Simulation summary

HfZr2SnO8 in P-42m / GW (G₀W₀@r2SCAN) / computed VBM–CBM gap 5.63 eV
Ti5Cu3 in P4/mmm, V_Ti^0 (site 3 of 3), 32-atom supercell / r2SCAN / density of states N(E) averaged over approximately E_F ± 0.4 eV 1.041 states/eV per atom
Sc4Te3Se3 in C2 / SevenNet-l3i5+D3(BJ) (machine-learned potential) / average volume per atom 26.2 Å³ per atom
Sr2Ag6In in P-3m1 / r2SCAN / computed VBM–CBM gap 0.00 eV
In2S3 in Cm, 2D sheet, 2L / r2SCAN+D3(BJ) (remark: doubtful) / directional harmonic mean hole mass ⟨1/m_h*⟩⁻¹ 2.385 m₀
YRh7 in Fm-3m, V_Rh^0 (next to 12 Rh), 32-atom supercell, Y-rich conditions / PBEsol / formation energy 2.93 eV
PdAu3Cu2In3 in P-62m, neutral Cu interstitial, 27-atom cell / r2SCAN / density of states N(E) averaged over approximately E_F ± 0.4 eV 0.307 states/eV per atom
Rb2RuI6 (111) in Fm-3m, 12.7 Å thick film / r2SCAN / mean distance to the closest neighbouring atom 2.973 Å / slab thickness between the outermost nuclei 9.728 Å / minimum interatomic distance 2.702 Å
CaOCl, sheet / r2SCAN+D3(BJ)-ATM / VBM depth below vacuum 7.58 eV
IrPTe in Pbca, N substituting for P, 1 in 8 / r2SCAN+rVV10 / ΔE_sub 3.51 eV
NbAu2 in Cmcm, (001) surface, 4.8 Å film / HSE06 (remark: doubtful: it includes the strain energy of another functional's geometry) / specific surface energy 1.04 J/m^2
MgCdZn6S8 in P-42m, V_Zn^0 (site 2 of 3), 32-atom supercell / PBEsol (remark: doubtful: the moment doesn't fit the electron count, so bands are partly filled on this k-mesh) / total spin moment m_s of the cell 0.617 μ_B / highest spin moment of any atom 0.090 μ_B